First-principles data

Crystal; Symmetry; Functional; m_e* [m₀]
Ca6Si2NF; Fm-3m, #225; r2SCAN+SOC; 0.09